Simulation summary

With PET-OMat-S (machine-learned potential), we obtain for Ta$_2$NbN$_3$ (P$\bar{6}$2c, hexagonal) a K$_0$ of 303 GPa.

Calculations on PdNi$_3$ (P2$_1$/m, monoclinic) with SevenNet-l3i5 (machine-learned potential) yield a K$_0$ of 183 GPa.